[rSCAN] orthorhombic C6Cr3NbTa2 (Pmmm, orthorhombic) (remark: doubtful: it includes the strain energy of another functional's geometry): Ta5NbC6–Cr5NbC6 mixing energy (Pmmm endmembers as reference) = 52.65 meV per atom